Computed values

CsLa2CuSe4 in Cmcm by r²SCAN+rVV10 -> shortest Cu–Se bond length 2.46 Å, shortest La–Se bond length 2.92 Å, shortest Cs–Se bond length 3.51 Å
lead sulfite in P21/m by r2SCAN meta-GGA -> shortest S–O bond length 1.53 Å, shortest Pb–O bond length 2.57 Å
ordered ZnTe0.5S0.5 in P-4m2 by r2SCAN meta-GGA -> shortest Zn–S bond length 2.39 Å, shortest Zn–Te bond length 2.60 Å
In2TeSe4 in I4/m by r²SCAN+rVV10 -> shortest In–Se bond length 2.62 Å, shortest Te–Se bond length 2.84 Å
calcium plumbate in Pbam by r2SCAN meta-GGA -> shortest Pb–O bond length 2.12 Å, shortest Ca–O bond length 2.34 Å
CsVP2S7 in C2 by r2SCAN meta-GGA -> shortest P–S bond length 2.01 Å, shortest V–S bond length 2.42 Å, shortest Cs–S bond length 3.62 Å
NiV2Te2O10 in P-1 by r²SCAN+U -> shortest V–O bond length 1.65 Å, shortest Te–O bond length 1.90 Å, shortest Ni–O bond length 2.03 Å
vanadium diarsenide in C2/m by r2SCAN meta-GGA -> nearest-neighbour spacing d(As–As) 2.45 Å, shortest V–As bond length 2.53 Å
strontium pyroniobate in Cmcm by r2SCAN meta-GGA -> shortest Nb–O bond length 1.85 Å, shortest Sr–O bond length 2.49 Å
half-Heusler YNiBi by r2SCAN meta-GGA -> shortest Ni–Bi bond length 2.79 Å, shortest Y–Ni bond length 2.79 Å
rhodium(III) sulfide in Pbcn by r2SCAN meta-GGA -> shortest Rh–S bond length 2.31 Å
thorium nitride fluoride in R-3m by r2SCAN meta-GGA -> shortest Th–N bond length 2.37 Å, shortest Th–F bond length 2.61 Å
DyGa6 in P4/nbm by r2SCAN meta-GGA -> nearest-neighbour spacing d(Ga–Ga) 2.42 Å, shortest Dy–Ga bond length 3.05 Å
AgAlSnSe4 in I-4 by r²SCAN+rVV10 -> shortest Al–Se bond length 2.40 Å, shortest Sn–Se bond length 2.55 Å, shortest Ag–Se bond length 2.64 Å
ZnAlCrS4 in Imma by r2SCAN meta-GGA -> shortest Zn–S bond length 2.33 Å, shortest Al–S bond length 2.41 Å, shortest Cr–S bond length 2.41 Å
Ca4Ta2O9 in P-3c1 by r2SCAN meta-GGA -> shortest Ta–O bond length 1.91 Å, shortest Ca–O bond length 2.26 Å